DFT results

TaP (I41md), free-standing 0.57 nm thick (001) film, 4 atomic layers, unlike faces with the top one Ta-terminated, with 9 N atoms/nm² adsorbed in an ordered layer on the top face, 300 K, current along the more conductive in-plane <100> axis by r2SCAN (remark: not checked against measurements) => ballistic conductance per width 6.47 G₀/nm, ballistic conductance per cross-sectional area 0.879 ×10¹⁵ S/m², ratio to the bulk's ballistic conductance per area 17.2, ratio to the bulk's conductivity (at the same constant relaxation time) 12.0
tetragonal niobium monoarsenide (I4_1md), substrate-free layer, 1.13 nm thick, parallel to the (112) plane, 10 atomic planes, asymmetric terminations, Nb-terminated upper surface with an ordered array of 3.2 N adatoms per nm², 300 K, current parallel to [1-10] by RPBE on rescaled r2SCAN geometries (remark: not checked against measurements; functionals differ widely on its moments) => ballistic conductance per width (Fermi level shifted by -0.2 eV) 2.38 G₀/nm, ballistic conductance per width (Fermi level shifted by -0.1 eV) 1.79 G₀/nm, ballistic conductance per width (Fermi level shifted by +0.1 eV) 2.27 G₀/nm, ballistic conductance per width (Fermi level shifted by +0.2 eV) 2.32 G₀/nm
orthorhombic platinum monosilicide (Pnma), substrate-free layer, 1.68 nm thick, parallel to the (100) plane, slab of 24 atomic planes cleaved to leave Si 0.96 Å above the underlying Pt plane on each face, conduction along [001] at 300 K by RPBE on rescaled r2SCAN geometries (remark: not checked against measurements) => ballistic conductance per width 7.93 G₀/nm, ballistic conductance per cross-sectional area 0.361 ×10¹⁵ S/m², ratio to the bulk's ballistic conductance per area 0.940, ratio to the bulk's conductivity (at the same constant relaxation time) 0.680
cubic osmium monosilicide (Pm-3m), substrate-free layer, 0.83 nm thick, parallel to the (110) plane, 4-layer slab at 300 K, current in the [001] direction by PBEsol on rescaled r2SCAN geometries (remark: not checked against measurements) => ballistic conductance per width (Fermi level shifted by -0.2 eV) 8.59 G₀/nm, ballistic conductance per width (Fermi level shifted by -0.1 eV) 8.01 G₀/nm, ballistic conductance per width (Fermi level shifted by +0.1 eV) 8.76 G₀/nm, ballistic conductance per width (Fermi level shifted by +0.2 eV) 8.31 G₀/nm